crystal; symmetry; case; theory; remark; result; experiment
Al5 In3 N2 P2 Sb4; Cm; -; PBEsol; -; ⟨d⟩ from the N site to its 4 NNs 2.090 Å; -
Li1 O8 Sb3; P21/c; at 3 GPa; PBEsol; -; "largest Li–ligand distance in the first coordination shell 2.117 Å; dilatation ΔV/V -2.001 %"; -
P1 Pb1 S1 Y1; P4/mmm; -; PBE; -; min. optical phonon freq. at Γ (imag. as negative) 60.65 cm^-1; -
H2 P1 Rb5; P4/mmm; -; PBE+D3; doubtful: it includes the strain energy of another functional's geometry; ΔE_f -0.03 eV atom⁻¹; -
S4 V1 W1; P-6m2; on the lattice of WMoS4; PBEsol; -; "electronic DOS in a window of about ±0.2 eV centered on the Fermi energy 0.315 states/eV per atom; spin polarization near the Fermi level -34.34 %; highest spin magnetic moment among all atomic sites 0.811 μB"; -
Bi2 Ge1 Te4; -; 2D sheet, +3% biaxial strain in its plane; PBEsol; -; "mean distance to the closest neighbouring atom 3.037 Å; thickness d from the bottommost to the topmost atom 10.61 Å; shortest bond length from Ge to its first coordination sphere 3.011 Å; largest Ge–ligand distance in the first coordination shell 3.011 Å"; -
Ca1 Hg5; F-43m; -; PET-MAD-S 1.6 (machine-learned potential); -; min. optical phonon freq. at Γ (imag. as negative) -40.31 cm^-1; -
Fe1 H6 Mg1 Sr1; F-43m; -; PBEsol; doubtful; directionally averaged hole effective mass (harmonic mean) 7.569 m₀; -
Br1 Cl2 Gd1; Pm; on the lattice of LaBrCl2; PBEsol; -; "directionally averaged hole effective mass (harmonic mean) 1.964 m₀; highest spin magnetic moment among all atomic sites 6.789 μB"; -
HfZr2TiO8; Pmm2; -; PBEsol; -; volume 10.7 Å³/atom; -
Ge2 Si3 Sn1; Imm2; -1.2% biaxial strain in the (001) plane; GFN1-xTB (tight binding); -; "energy relative to the unstrained structure 2.278 meV atom⁻¹; mean in-plane normal stress in the tension-positive convention -1.263 GPa"; -
Ge2 Li1 N3; Cmc21; on the lattice of LiSi2N3; SCAN; -; m_e* 0.34 m₀; -
Se1 Te1 Zr1; -; 2D sheet; r²SCAN+SOC; doubtful; EA 5.19 eV; -
NaCl-type strontium sulfide; -; -; PBE; without LO-TO splitting; highest phonon wavenumber at q = 0 (without LO–TO splitting) 173 cm^-1; zone-centre TO phonon = 194 cm⁻¹ (NaCl type)
Ge1 O8 Si3; C2; -; HSE06; -; calculated smallest valence-to-conduction band gap at the same k-point 6.579 eV; -
Cu4 Mg1 Si1; P-6m2; at 10 GPa; r2SCAN; -; electronic DOS in a window of about ±0.2 eV centered on the Fermi energy 0.132 states/eV per atom; -